We ran RPBE//rev-vdW-DF2 on IrCp(CO)2 adsorbed on Ir(211) precovered with 7.7 O per nm² (supercell area of 1.82 nm²) (remark: the same calculation in rev-vdW-DF2 missed its lab check on clean surfaces; an adsorbed state may be short-lived; an adsorbate's ring lies on the surface, and has nearly left its metal; a pose with a barely broken bond is lower; it may split as it lands) and found that its change in adsorption energy from the clean surface (positive if weaker) is 3.41 eV.
We ran RPBE//rev-vdW-DF2 on Co(iPr-amd)2 adsorbed on Co/Si-terminated CoSi(100) precovered with 14.1 Si per nm² (1.56 nm² cell, iPr-amd: N,N'-diisopropylacetamidinate) (remark: the same calculation in rev-vdW-DF2 missed its lab check on clean surfaces; close to its periodic image, so may depend on the cell's size; the clean surface was searched harder than the layer; may be bound too weakly, as this method favours another spin; it binds differently on the clean surface) and found that its change in adsorption energy from the clean surface (positive if weaker) is 0.84 eV.
When SiHI2 adsorbed on Si-terminated CoSi2(111) precovered with 3.4 ethylcyclopentadienyl (EtCp) per nm² (supercell area of 1.49 nm²) is calculated with rev-vdW-DF2 (remark: this method missed its lab check on clean surfaces; an adsorbed state may be short-lived; the layer has a lower arrangement that the search missed; the clean surface's cell may differ in width), the change in adsorption energy from the clean surface (positive if weaker) is 1.01 eV.
We ran rev-vdW-DF2 on MoBr4 adsorbed on Si-terminated Mo3Si(110) precovered with 8.9 Si per nm² (1.35 nm² cell) (remark: this method missed its lab check on clean surfaces; an adsorbed state may be short-lived; it may split as it lands) and found that its change in adsorption energy from the clean surface (positive if weaker) is 0.98 eV.
When the AlH3(N(CH3)3) adsorption complex on Al/Co-terminated CoAl(110) with 3.3 PF3/nm² pre-adsorbed (supercell area of 0.91 nm²) is calculated with rev-vdW-DF2 (remark: this method missed its lab check on clean surfaces; it may split as it lands), the change in adsorption energy from the clean surface (positive if weaker) is 0.01 eV.
We ran RPBE//rev-vdW-DF2 on Al-terminated RuAl(100) with 9.3 Al per nm² preadsorbed plus adsorbed atomic H (supercell area of 1.07 nm²) (remark: the same calculation in rev-vdW-DF2 missed its lab check on clean surfaces; the clean surface was searched harder than the layer) and found that its change in adsorption energy from the clean surface (positive if weaker) is 0.23 eV.
We ran optB88-vdW//rev-vdW-DF2 on Mo(CO)6 adsorbed on H-precovered Mo(321) with 10.8 H atoms per nm² (supercell area of 1.67 nm²) (remark: the same calculation in rev-vdW-DF2 missed its lab check on clean surfaces; it may split as it lands; an adsorbed state may be short-lived) and found that its change in adsorption energy from the clean surface (positive if weaker) is 1.85 eV.
We ran r2SCAN+rVV10//rev-vdW-DF2 on Si3H8 adsorbed on Si-terminated NbSi2(10-12) precovered with 5.2 I per nm² (1.53 nm² cell) (remark: the same calculation in rev-vdW-DF2 missed its lab check on clean surfaces; an adsorbed state may be short-lived; it may split as it lands; it binds differently on the clean surface) and found that its change in adsorption energy from the clean surface (positive if weaker) is 1.05 eV.
We ran r2SCAN+rVV10//rev-vdW-DF2 on CH3OH adsorbed on Ru(0001) precovered with 1.3 (Cp) per nm² (1.59 nm² cell) (remark: the same calculation in rev-vdW-DF2 missed its lab check on clean surfaces; the clean surface's cell may differ in width) and found that its change in adsorption energy from the clean surface (positive if weaker) is 0.09 eV.
When Ni(CH2CHCH2)2 adsorbed on the Ni/Si-terminated (111) surface of NiSi precovered with Ni at 7.8 nm⁻² (supercell area of 1.16 nm²) is calculated with RPBE//rev-vdW-DF2 (remark: the same calculation in rev-vdW-DF2 missed its lab check on clean surfaces; an adsorbed state may be short-lived; it binds differently on the clean surface), the change in adsorption energy from the clean surface (positive if weaker) is -0.51 eV.
We ran rev-vdW-DF2 on SiH2I on Ni-terminated δ-Ni2Si(100) (b < a < c setting) with 2.9 PF3 nm⁻² preadsorbed (supercell area of 1.05 nm²) (remark: this method missed its lab check on clean surfaces; the layer rearranges into a higher form than its reference, and a lower one may exist; a pose with a barely broken bond is lower; an adsorbed state may be short-lived) and found that its change in adsorption energy from the clean surface (positive if weaker) is 0.40 eV.
We ran RPBE//rev-vdW-DF2 on CH3OH* on hfac-precovered Rh(211) (1.7 hfac/nm²) (1.78 nm² cell, hfac: hexafluoroacetylacetonate) (remark: the same calculation in rev-vdW-DF2 missed its lab check on clean surfaces; the layer has a lower arrangement that the search missed; the search may have missed a lower arrangement of the layer; the clean surface's cell may differ in width) and found that its change in adsorption energy from the clean surface (positive if weaker) is -0.27 eV.
We ran RPBE//rev-vdW-DF2 on the SiH2Cl2 adsorbate on the Si termination of TaSi2(10-12) with an existing CH3O adlayer (7.9 CH3O nm⁻²) (supercell area of 1.53 nm²) (remark: the same calculation in rev-vdW-DF2 missed its lab check on clean surfaces; the surface itself rearranges; the layer rearranges into a lower form than its reference; an adsorbed state may be short-lived; it may split as it lands; the layer has a lower arrangement that the search missed; the search may have missed a lower arrangement of the layer; may include a further rebuilding of the surface; it binds differently on the clean surface) and found that its change in adsorption energy from the clean surface (positive if weaker) is 0.18 eV.
When AlH(CH3)2 on Al-terminated θ-CuAl2(001) at a dmap precoverage of 2.2 per nm² (1.83 nm² cell, dmap: 1-dimethylamino-2-propoxide) is calculated with rev-vdW-DF2 (remark: this method missed its lab check on clean surfaces; the layer rearranges into a higher form than its reference, and a lower one may exist; the clean surface's cell may differ in width; it binds differently on the clean surface), the change in adsorption energy from the clean surface (positive if weaker) is 0.18 eV.
When the SiH3SiH2SiH2 adsorbate on the Si termination of NiSi2(111) with an existing CH2CHCH2 adlayer (5.2 CH2CHCH2 nm⁻²) (supercell area of 1.15 nm²) is calculated with r2SCAN+rVV10//rev-vdW-DF2 (remark: the same calculation in rev-vdW-DF2 missed its lab check on clean surfaces; the surface itself rearranges; an adsorbed state may be short-lived; the layer has a lower arrangement that the search missed; the search may have missed a lower arrangement of the layer), the change in adsorption energy from the clean surface (positive if weaker) is 0.85 eV.
When AlH3(N(CH3)3) adsorbed on Al-terminated Al3Ti(110) precovered with 15.0 F per nm² (supercell area of 1.4 nm²) is calculated with rev-vdW-DF2 (remark: this method missed its lab check on clean surfaces; the surface itself rearranges; the layer rearranges into a lower form than its reference; an adsorbed state may be short-lived; it may split as it lands; may include a further rebuilding of the surface; it binds differently on the clean surface), the change in adsorption energy from the clean surface (positive if weaker) is 0.64 eV.
When Al(C2H5)3 adsorbed on the Al/Ni-terminated (110) surface of NiAl precovered with 0.6 iPr-amd per nm² (1.64 nm² cell, iPr-amd: N,N'-diisopropylacetamidinate) is calculated with RPBE//rev-vdW-DF2 (remark: the same calculation in rev-vdW-DF2 missed its lab check on clean surfaces; the clean surface's cell may differ in width), the change in adsorption energy from the clean surface (positive if weaker) is 0.06 eV.
When TiCl4 on the Si-terminated (111) facet of TiSi2 (C54 structure) after preadsorption of 8.8 CH3 per nm² (supercell area of 1.36 nm²) is calculated with RPBE//rev-vdW-DF2 (remark: the same calculation in rev-vdW-DF2 missed its lab check on clean surfaces; the surface itself rearranges; an adsorbed state may be short-lived; may include a further rebuilding of the surface; it binds differently on the clean surface), the change in adsorption energy from the clean surface (positive if weaker) is -0.62 eV.
When Al(CH3)3 on Al3Ta(110) with Al termination and an Cl precoverage of 8.6 per nm² (supercell area of 1.4 nm²) is calculated with optB88-vdW//rev-vdW-DF2 (remark: the same calculation in rev-vdW-DF2 missed its lab check on clean surfaces; the surface itself rearranges; the layer rearranges into a lower form than its reference; an adsorbed state may be short-lived; the layer has a lower arrangement that the search missed; may include a further rebuilding of the surface; it binds differently on the clean surface), the change in adsorption energy from the clean surface (positive if weaker) is 0.43 eV.
When Al(CH3CH(CH2)CH3)3 adsorbed on Al/Sc-terminated Al3Sc(111) precovered with 2.0 acac per nm² (2.03 nm² cell, acac: acetylacetonate) is calculated with r2SCAN+rVV10//rev-vdW-DF2 (remark: the same calculation in rev-vdW-DF2 missed its lab check on clean surfaces; it binds differently on the clean surface), the change in adsorption energy from the clean surface (positive if weaker) is 0.66 eV.